Relaxed structures from a DFT study of the etch step (*O)3SiF + Cl2(g) → (*O)2SiClF + *OCl (Cl2 breaking the Si-O back bond) on amorphous SiO2 with 4.1 F per nm²

They can include metastable forms and reference structures, such as a clean host or a free molecule. Learned potentials proposed many of the starting structures, and made any amorphous part.

A slab (Cl2F6H6O54Si29), relaxed in r2SCAN+rVV10 with the first 34 atoms held:
97
Lattice="12.0481 0 0 -0.1842 12.0409 0 0 0 25" pbc="T T F"
H 6.495 8.504 6
H 1.397 2.37 6.221
H 5.891 4.253 6.189
H 11.44 11.547 6.235
O 0.269 11.591 6.618
O 0.771 2.226 6.933
O 8.161 3.645 7.092
H 10.633 4.226 7.212
Si 6.606 3.958 7.436
Si 6.571 8.685 7.449
Si 0.771 0.764 7.654
O 7.192 10.182 7.744
H 2.94 4.14 7.884
Si 9.444 3.98 8.027
O 5.941 2.668 8.148
O 7.549 7.546 8.092
O 5.076 8.57 8.086
O 2.237 0.405 8.21
O 6.488 5.182 8.481
O 9.145 0.083 8.704
O 11.695 0.874 8.784
O 9.067 5.368 8.81
O 3.884 10.753 8.875
O 9.703 2.679 8.951
Si 7.654 6.183 8.968
Si 7.948 10.878 9.001
Si 3.326 0.06 9.347
Si 10.2 1.178 9.301
Si 4.285 9.267 9.312
O 8.806 9.659 9.647
O 2.968 8.441 9.835
O 6.863 11.426 10.101
O 5.329 9.28 10.562
O 2.308 11.819 10.685
Si 3.013 4.297 9.33
O 3.012 5.893 9.469
O 4.47 1.164 9.658
Si 5.359 2.515 9.663
O 4.384 3.749 9.984
O 1.804 3.595 10.149
O 7.307 6.456 10.52
Si 2.847 7.024 10.577
O 6.529 2.618 10.793
O 10.335 1.087 10.901
Si 9.183 9.479 11.221
O 1.408 6.797 11.289
O 11.722 3.265 11.522
O 10.662 10.02 11.495
O 4.138 7.041 11.577
Si 1.288 3.31 11.661
O 9.01 7.962 11.734
Si 7.102 11.492 11.71
O 9.04 3.18 11.751
Si 10.449 2.36 11.905
Si 4.977 8.405 11.923
Si 7.609 2.439 11.985
Si 7.669 7.079 11.957
Si 1.998 0.291 12.133
O 7.956 0.865 12.058
O 8.145 10.345 12.099
O 1.954 1.923 12.209
O 0.312 11.82 12.339
O 6.408 7.947 12.523
O 1.65 4.572 12.638
Si 1.155 6.12 12.748
O 5.849 11.353 12.733
Si 11.414 10.609 12.796
O 3.997 9.259 12.878
O 7.997 5.923 13.028
O 11.681 6.134 13.339
O 0.242 9.36 13.327
O 2.735 11.611 13.258
O 10.72 1.832 13.396
O 7.117 2.797 13.489
Cl 4.632 4.998 13.527
O 1.909 7.177 13.739
O 10.368 11.253 13.872
Si 3.35 10.28 13.962
Si 1.127 8.48 14.361
Si 5.9 11.369 14.377
Si 10.279 0.708 14.458
Si 8.53 5.667 14.516
F 9.188 4.234 14.579
Si 7.39 1.907 14.831
F 7.11 10.484 14.849
O 8.757 1.04 14.86
Cl 4.238 3.582 14.874
Si 11.282 6.506 14.886
O 9.684 6.712 14.947
O 2.268 9.493 14.884
O 4.536 10.748 14.941
O 6.209 0.817 14.952
O 0.041 7.827 15.385
F 7.351 5.746 15.534
F 11.172 0.859 15.74
F 11.691 5.306 15.815
F 7.327 2.853 16.073

A slab (Cl2F6H6O54Si29), relaxed in r2SCAN+rVV10 with the first 34 atoms held:
97
Lattice="12.0481 0 0 -0.1842 12.0409 0 0 0 25" pbc="T T F"
H 6.495 8.504 6
H 1.397 2.37 6.221
H 5.891 4.253 6.189
H 11.44 11.547 6.235
O 0.269 11.591 6.618
O 0.771 2.226 6.933
O 8.161 3.645 7.092
H 10.633 4.226 7.212
Si 6.606 3.958 7.436
Si 6.571 8.685 7.449
Si 0.771 0.764 7.654
O 7.192 10.182 7.744
H 2.94 4.14 7.884
Si 9.444 3.98 8.027
O 5.941 2.668 8.148
O 7.549 7.546 8.092
O 5.076 8.57 8.086
O 2.237 0.405 8.21
O 6.488 5.182 8.481
O 9.145 0.083 8.704
O 11.695 0.874 8.784
O 9.067 5.368 8.81
O 3.884 10.753 8.875
O 9.703 2.679 8.951
Si 7.654 6.183 8.968
Si 7.948 10.878 9.001
Si 3.326 0.06 9.347
Si 10.2 1.178 9.301
Si 4.285 9.267 9.312
O 8.806 9.659 9.647
O 2.968 8.441 9.835
O 6.863 11.426 10.101
O 5.329 9.28 10.562
O 2.308 11.819 10.685
Si 3.012 4.297 9.33
O 3.009 5.892 9.466
O 4.47 1.164 9.659
Si 5.36 2.516 9.66
O 4.383 3.748 9.988
O 1.805 3.59 10.149
O 7.309 6.457 10.519
Si 2.849 7.023 10.576
O 6.541 2.625 10.777
O 10.345 1.098 10.903
Si 9.182 9.481 11.223
O 1.406 6.793 11.286
O 10.662 10.021 11.5
O 11.739 3.278 11.553
O 4.13 7.034 11.584
Si 1.308 3.312 11.669
O 9.007 7.965 11.738
Si 7.099 11.496 11.709
O 9.049 3.182 11.762
Si 10.461 2.366 11.915
Si 4.972 8.396 11.92
Si 7.61 2.448 11.978
Si 7.666 7.082 11.957
Si 2.002 0.286 12.136
O 7.95 0.872 12.057
O 8.147 10.353 12.098
O 1.964 1.92 12.214
O 0.315 11.816 12.349
O 6.407 7.951 12.521
O 1.714 4.576 12.635
Si 1.18 6.114 12.747
O 5.842 11.354 12.724
Si 11.409 10.61 12.804
O 3.997 9.256 12.876
O 7.99 5.924 13.028
O 11.71 6.101 13.347
O 0.232 9.359 13.342
O 2.741 11.607 13.259
O 10.73 1.829 13.405
O 7.086 2.823 13.467
O 1.924 7.184 13.731
O 10.358 11.257 13.875
Si 3.357 10.276 13.962
Si 1.133 8.478 14.362
Si 5.897 11.382 14.368
Si 10.255 0.711 14.458
Si 8.533 5.674 14.514
F 9.171 4.233 14.587
O 8.73 1.069 14.827
Si 7.361 1.928 14.807
F 7.13 10.522 14.83
O 6.177 0.843 14.914
Si 11.297 6.488 14.887
O 9.701 6.707 14.931
O 2.271 9.493 14.885
O 4.546 10.741 14.941
O 0.058 7.809 15.386
F 7.358 5.777 15.535
F 11.117 0.85 15.764
F 11.688 5.292 15.829
F 7.28 2.871 16.051
Cl 8.674 11.453 17.813
Cl 6.698 11.285 17.989

A slab (Cl2F6H6O54Si29), relaxed in r2SCAN+rVV10 with the first 34 atoms held:
97
Lattice="12.0481 0 0 -0.1842 12.0409 0 0 0 25" pbc="T T F"
H 6.495 8.504 6
H 1.397 2.37 6.221
H 5.891 4.253 6.189
H 11.44 11.547 6.235
O 0.269 11.591 6.618
O 0.771 2.226 6.933
O 8.161 3.645 7.092
H 10.633 4.226 7.212
Si 6.606 3.958 7.436
Si 6.571 8.685 7.449
Si 0.771 0.764 7.654
O 7.192 10.182 7.744
H 2.94 4.14 7.884
Si 9.444 3.98 8.027
O 5.941 2.668 8.148
O 7.549 7.546 8.092
O 5.076 8.57 8.086
O 2.237 0.405 8.21
O 6.488 5.182 8.481
O 9.145 0.083 8.704
O 11.695 0.874 8.784
O 9.067 5.368 8.81
O 3.884 10.753 8.875
O 9.703 2.679 8.951
Si 7.654 6.183 8.968
Si 7.948 10.878 9.001
Si 3.326 0.06 9.347
Si 10.2 1.178 9.301
Si 4.285 9.267 9.312
O 8.806 9.659 9.647
O 2.968 8.441 9.835
O 6.863 11.426 10.101
O 5.329 9.28 10.562
O 2.308 11.819 10.685
Si 3.014 4.303 9.328
O 3.028 5.899 9.457
O 4.472 1.162 9.658
Si 5.358 2.514 9.66
O 4.378 3.743 9.989
O 1.796 3.62 10.15
O 7.311 6.458 10.52
Si 2.856 7.022 10.573
O 6.538 2.625 10.778
O 10.346 1.101 10.903
Si 9.184 9.484 11.223
O 1.412 6.78 11.278
O 10.662 10.031 11.5
O 11.735 3.283 11.556
O 4.132 7.036 11.587
Si 1.305 3.319 11.667
O 9.01 7.968 11.738
Si 7.101 11.497 11.709
O 9.045 3.186 11.759
Si 10.457 2.37 11.916
Si 4.973 8.399 11.922
Si 7.61 2.448 11.976
Si 7.668 7.085 11.957
Si 2.003 0.292 12.133
O 7.954 0.873 12.054
O 8.146 10.352 12.099
O 1.97 1.925 12.186
O 0.316 11.825 12.355
O 6.409 7.953 12.521
O 1.708 4.572 12.651
Si 1.179 6.116 12.744
O 5.848 11.358 12.731
Si 11.409 10.62 12.806
O 3.997 9.26 12.877
O 7.994 5.928 13.03
O 2.748 11.613 13.25
O 11.706 6.11 13.337
O 0.228 9.364 13.341
O 10.718 1.838 13.407
O 7.085 2.818 13.468
O 1.921 7.188 13.726
O 10.357 11.265 13.876
Si 3.355 10.283 13.961
Si 1.131 8.483 14.359
Si 5.893 11.388 14.374
Si 10.253 0.718 14.463
Si 8.537 5.67 14.513
F 9.175 4.228 14.579
O 8.725 1.064 14.839
Si 7.359 1.929 14.811
O 6.172 0.846 14.929
Si 11.302 6.487 14.882
O 9.706 6.698 14.939
O 2.269 9.498 14.883
F 7.121 10.534 14.858
O 4.545 10.739 14.941
O 0.059 7.808 15.384
Cl 1.945 2.515 15.502
F 7.362 5.768 15.535
F 11.107 0.861 15.771
F 11.71 5.284 15.809
F 7.282 2.881 16.048
Cl 2.33 0.802 16.443

A slab (Cl2F6H6O54Si29), relaxed in r2SCAN+rVV10 with the first 34 atoms held:
97
Lattice="12.0481 0 0 -0.1842 12.0409 0 0 0 25" pbc="T T F"
H 6.495 8.504 6
H 1.397 2.37 6.221
H 5.891 4.253 6.189
H 11.44 11.547 6.235
O 0.269 11.591 6.618
O 0.771 2.226 6.933
O 8.161 3.645 7.092
H 10.633 4.226 7.212
Si 6.606 3.958 7.436
Si 6.571 8.685 7.449
Si 0.771 0.764 7.654
O 7.192 10.182 7.744
H 2.94 4.14 7.884
Si 9.444 3.98 8.027
O 5.941 2.668 8.148
O 7.549 7.546 8.092
O 5.076 8.57 8.086
O 2.237 0.405 8.21
O 6.488 5.182 8.481
O 9.145 0.083 8.704
O 11.695 0.874 8.784
O 9.067 5.368 8.81
O 3.884 10.753 8.875
O 9.703 2.679 8.951
Si 7.654 6.183 8.968
Si 7.948 10.878 9.001
Si 3.326 0.06 9.347
Si 10.2 1.178 9.301
Si 4.285 9.267 9.312
O 8.806 9.659 9.647
O 2.968 8.441 9.835
O 6.863 11.426 10.101
O 5.329 9.28 10.562
O 2.308 11.819 10.685
Si 2.939 4.271 9.352
O 2.959 5.869 9.498
Si 5.335 2.521 9.636
O 4.48 1.15 9.661
O 4.311 3.707 9.996
O 1.71 3.579 10.187
O 7.358 6.483 10.524
O 6.61 2.682 10.617
Si 2.861 7.025 10.593
O 10.25 1.047 10.906
Si 9.286 9.537 11.196
O 1.452 6.798 11.361
O 10.839 9.895 11.386
O 4.16 7.04 11.574
Si 1.286 3.253 11.732
Si 7.161 11.537 11.709
O 11.723 3.061 11.803
O 9.002 8.066 11.778
Si 7.521 2.554 11.937
O 9.034 3.141 11.889
Si 4.993 8.405 11.923
Si 10.372 2.2 12.047
Si 7.7 7.125 11.96
O 8.434 10.614 12.045
Si 2.062 0.281 12.151
O 7.685 0.984 12.186
O 2.053 1.908 12.248
O 0.365 11.805 12.319
O 6.428 7.969 12.514
O 1.702 4.53 12.667
Si 11.65 10.43 12.674
Si 1.234 6.082 12.803
O 6.011 11.083 12.758
O 4.031 9.245 12.91
O 8.056 5.978 13.024
O 0.627 9.245 13.062
O 6.801 3.314 13.217
O 2.805 11.613 13.271
Cl 5.192 2.817 13.419
O 11.752 6.125 13.366
O 10.391 1.478 13.482
O 2.034 7.065 13.84
O 10.674 10.873 13.897
Si 3.443 10.304 13.991
Si 1.296 8.452 14.316
Si 6.152 10.973 14.381
Si 10.733 0.318 14.546
F 9.243 4.243 14.526
Si 8.593 5.675 14.5
F 7.009 9.704 14.751
Si 11.337 6.584 14.883
O 9.736 6.73 14.948
O 2.373 9.494 14.918
O 4.653 10.802 14.939
O 7.061 0.21 15.025
F 0.07 0.67 15.21
O 0.068 7.961 15.268
F 7.42 5.719 15.531
O 9.617 0.295 15.695
F 11.794 5.466 15.891
Si 8.117 0.551 16.2
Cl 7.837 2.445 16.802
F 7.671 11.628 17.412

A slab (Cl2F6H6O54Si29), relaxed in r2SCAN+rVV10 with the first 34 atoms held:
97
Lattice="12.0481 0 0 -0.1842 12.0409 0 0 0 25" pbc="T T F"
H 6.495 8.504 6
H 1.397 2.37 6.221
H 5.891 4.253 6.189
H 11.44 11.547 6.235
O 0.269 11.591 6.618
O 0.771 2.226 6.933
O 8.161 3.645 7.092
H 10.633 4.226 7.212
Si 6.606 3.958 7.436
Si 6.571 8.685 7.449
Si 0.771 0.764 7.654
O 7.192 10.182 7.744
H 2.94 4.14 7.884
Si 9.444 3.98 8.027
O 5.941 2.668 8.148
O 7.549 7.546 8.092
O 5.076 8.57 8.086
O 2.237 0.405 8.21
O 6.488 5.182 8.481
O 9.145 0.083 8.704
O 11.695 0.874 8.784
O 9.067 5.368 8.81
O 3.884 10.753 8.875
O 9.703 2.679 8.951
Si 7.654 6.183 8.968
Si 7.948 10.878 9.001
Si 3.326 0.06 9.347
Si 10.2 1.178 9.301
Si 4.285 9.267 9.312
O 8.806 9.659 9.647
O 2.968 8.441 9.835
O 6.863 11.426 10.101
O 5.329 9.28 10.562
O 2.308 11.819 10.685
Si 2.951 4.271 9.351
O 2.981 5.869 9.499
Si 5.344 2.515 9.642
O 4.482 1.148 9.658
O 4.321 3.704 10.003
O 1.715 3.585 10.175
O 7.33 6.464 10.525
O 6.603 2.651 10.65
Si 2.866 7.024 10.592
O 10.263 1.057 10.905
Si 9.239 9.509 11.208
O 1.452 6.796 11.352
O 10.78 9.895 11.423
O 4.162 7.044 11.579
Si 1.27 3.258 11.715
Si 7.139 11.54 11.708
O 11.703 3.109 11.767
O 8.998 8.017 11.756
O 9.031 3.165 11.893
Si 4.988 8.413 11.927
Si 10.372 2.227 12.03
Si 7.533 2.535 11.966
Si 7.674 7.111 11.956
Si 2.032 0.272 12.143
O 8.317 10.512 12.074
O 7.798 0.961 12.165
O 1.984 1.892 12.223
O 0.342 11.773 12.299
O 6.428 7.993 12.522
O 1.697 4.527 12.657
Si 11.622 10.416 12.692
O 5.896 11.264 12.717
Si 1.228 6.077 12.791
O 4.024 9.255 12.905
O 7.998 5.979 13.055
O 0.586 9.222 13.085
O 6.742 3.142 13.238
O 2.764 11.599 13.27
O 11.744 6.124 13.354
O 10.423 1.519 13.475
F 4.308 2.441 13.674
O 2.032 7.054 13.828
O 10.669 10.894 13.922
Si 3.42 10.297 13.988
Si 5.74 2.515 14.334
Si 1.289 8.43 14.323
Si 5.941 11.505 14.339
Si 10.788 0.357 14.525
Si 8.406 5.95 14.607
O 6.192 1.023 14.725
Si 11.307 6.583 14.862
O 9.722 6.835 14.897
O 2.365 9.473 14.918
O 4.61 10.829 14.936
F 7.2 10.791 14.932
F 8.698 4.464 15.017
F 0.144 0.721 15.145
O 0.084 7.919 15.292
F 7.241 6.509 15.489
O 9.654 0.244 15.706
F 11.662 5.425 15.864
Cl 5.633 3.68 15.958
Cl 9.295 1.729 16.429

A slab (Cl2F6H6O54Si29), relaxed in r2SCAN+rVV10 with the first 34 atoms held:
97
Lattice="12.0481 0 0 -0.1842 12.0409 0 0 0 25" pbc="T T F"
H 6.495 8.504 6
H 1.397 2.37 6.221
H 5.891 4.253 6.189
H 11.44 11.547 6.235
O 0.269 11.591 6.618
O 0.771 2.226 6.933
O 8.161 3.645 7.092
H 10.633 4.226 7.212
Si 6.606 3.958 7.436
Si 6.571 8.685 7.449
Si 0.771 0.764 7.654
O 7.192 10.182 7.744
H 2.94 4.14 7.884
Si 9.444 3.98 8.027
O 5.941 2.668 8.148
O 7.549 7.546 8.092
O 5.076 8.57 8.086
O 2.237 0.405 8.21
O 6.488 5.182 8.481
O 9.145 0.083 8.704
O 11.695 0.874 8.784
O 9.067 5.368 8.81
O 3.884 10.753 8.875
O 9.703 2.679 8.951
Si 7.654 6.183 8.968
Si 7.948 10.878 9.001
Si 3.326 0.06 9.347
Si 10.2 1.178 9.301
Si 4.285 9.267 9.312
O 8.806 9.659 9.647
O 2.968 8.441 9.835
O 6.863 11.426 10.101
O 5.329 9.28 10.562
O 2.308 11.819 10.685
Si 2.953 4.272 9.351
O 2.984 5.869 9.498
Si 5.344 2.514 9.641
O 4.482 1.147 9.658
O 4.321 3.703 10.003
O 1.716 3.587 10.174
O 7.332 6.464 10.525
O 6.605 2.648 10.646
Si 2.867 7.024 10.592
O 10.266 1.062 10.906
Si 9.239 9.508 11.208
O 1.452 6.797 11.349
O 10.779 9.898 11.42
O 4.163 7.044 11.58
Si 1.271 3.261 11.713
Si 7.139 11.54 11.707
O 11.702 3.118 11.764
O 9 8.016 11.758
O 9.028 3.169 11.89
Si 4.991 8.412 11.927
Si 10.371 2.236 12.027
Si 7.532 2.534 11.963
Si 7.678 7.108 11.959
Si 2.031 0.272 12.143
O 8.313 10.508 12.074
O 7.804 0.961 12.163
O 1.981 1.892 12.221
O 0.341 11.777 12.301
O 6.43 7.988 12.523
O 1.703 4.528 12.655
Si 11.613 10.423 12.693
O 5.896 11.269 12.716
Si 1.23 6.077 12.789
O 4.029 9.255 12.907
O 8.006 5.971 13.051
O 0.574 9.23 13.093
O 6.732 3.138 13.231
O 2.764 11.598 13.268
O 11.747 6.118 13.351
O 10.432 1.539 13.478
F 4.306 2.406 13.657
O 2.03 7.06 13.824
O 10.645 10.909 13.909
Si 3.42 10.297 13.987
Si 5.732 2.506 14.327
Si 1.283 8.433 14.324
Si 5.943 11.506 14.339
Si 10.772 0.37 14.524
Si 8.431 5.883 14.596
O 6.202 1.022 14.729
F 8.752 4.387 14.942
Si 11.319 6.566 14.866
O 9.73 6.783 14.914
O 2.364 9.474 14.916
O 4.611 10.832 14.935
F 7.205 10.788 14.927
F 0.131 0.669 15.171
O 0.08 7.914 15.292
F 7.265 6.39 15.509
O 9.582 0.507 15.647
Cl 5.603 3.677 15.943
F 11.709 5.413 15.862
Cl 9.59 11.463 16.931

A slab (Cl2F6H6O54Si29), relaxed in r2SCAN+rVV10 with the first 34 atoms held:
97
Lattice="12.0481 0 0 -0.1842 12.0409 0 0 0 25" pbc="T T F"
H 6.495 8.504 6
H 1.397 2.37 6.221
H 5.891 4.253 6.189
H 11.44 11.547 6.236
O 0.269 11.59 6.618
O 0.771 2.226 6.933
O 8.161 3.645 7.092
H 10.634 4.226 7.212
Si 6.606 3.958 7.436
Si 6.571 8.685 7.449
Si 0.771 0.764 7.654
O 7.192 10.182 7.744
H 2.94 4.14 7.884
Si 9.444 3.98 8.027
O 5.941 2.668 8.148
O 7.549 7.546 8.092
O 5.076 8.57 8.086
O 2.237 0.405 8.21
O 6.488 5.182 8.481
O 9.145 0.083 8.704
O 11.695 0.874 8.784
O 9.067 5.368 8.81
O 3.884 10.753 8.875
O 9.703 2.679 8.951
Si 7.654 6.183 8.968
Si 7.948 10.878 9
Si 3.326 0.06 9.346
Si 10.2 1.178 9.301
Si 4.285 9.267 9.312
O 8.806 9.659 9.647
O 2.968 8.441 9.835
O 6.863 11.426 10.101
O 5.329 9.28 10.562
O 2.308 11.819 10.685
Si 2.942 4.271 9.351
O 2.963 5.868 9.498
Si 5.336 2.52 9.636
O 4.48 1.15 9.661
O 4.314 3.707 9.996
O 1.713 3.578 10.186
O 7.359 6.483 10.524
O 6.614 2.676 10.615
Si 2.863 7.025 10.593
O 10.254 1.047 10.906
Si 9.283 9.536 11.197
O 1.453 6.797 11.36
O 10.835 9.9 11.384
O 4.163 7.04 11.574
Si 1.288 3.253 11.731
Si 7.16 11.538 11.709
O 11.725 3.063 11.8
O 9.006 8.062 11.777
Si 7.525 2.553 11.935
O 9.037 3.143 11.887
Si 4.996 8.404 11.924
Si 10.375 2.201 12.045
Si 7.702 7.124 11.962
O 8.423 10.604 12.047
Si 2.062 0.279 12.151
O 7.699 0.983 12.184
O 2.054 1.906 12.249
O 0.365 11.805 12.324
O 6.432 7.973 12.517
O 1.704 4.529 12.666
Si 11.647 10.43 12.673
Si 1.233 6.081 12.801
O 6.002 11.102 12.757
O 4.034 9.244 12.911
O 8.056 5.978 13.027
O 0.622 9.243 13.061
O 6.801 3.313 13.212
O 2.805 11.61 13.271
Cl 5.184 2.837 13.397
O 11.751 6.123 13.362
O 10.401 1.48 13.48
O 2.031 7.064 13.839
O 10.667 10.869 13.894
Si 3.442 10.3 13.991
Si 1.292 8.45 14.315
Si 6.138 11.024 14.383
Si 10.708 0.311 14.544
F 9.238 4.232 14.524
Si 8.59 5.664 14.503
F 7.046 9.797 14.772
Si 11.337 6.577 14.882
O 2.369 9.492 14.916
O 4.647 10.8 14.942
O 6.987 0.303 15.008
O 9.736 6.716 14.954
F 0.024 0.656 15.253
O 0.063 7.958 15.266
F 7.414 5.712 15.529
O 9.551 0.282 15.654
F 11.804 5.458 15.884
Si 8.082 0.734 16.113
F 8.013 2.296 16.238
Cl 7.475 11.952 17.898
